Computed values

Ta2V3B10 in P6/mmm; PBE; E_f -0.71 eV/atom
Bi2Ac3Sb in P4/nmm; r2SCAN; E_f -1.37 eV/atom
IrLi4O4 in Pmmm; r2SCAN; E_f -1.56 eV/atom
FeCaP2 in Cccm; r2SCAN; E_f -0.74 eV/atom
AlYYbO4 in I4mm; r2SCAN; E_f -3.46 eV/atom
TaSr2TlO6 in I4/m; r2SCAN; E_f -2.66 eV/atom
Li4Ga3H12(BH4) in Pmm2; r2SCAN; E_f -0.18 eV/atom
FeTcF6 in P-1; r²SCAN+U; E_f -2.52 eV/atom
Na2CdS2 in Pccn; r2SCAN; E_f -1.08 eV/atom
Cs2Se in P42/mnm; PBE; E_f -1.00 eV/atom
Ta2LuB6 in P6/mmm; r2SCAN; E_f -0.81 eV/atom
hR24-tungsten triboride in R-3m; PBE; E_f -0.21 eV/atom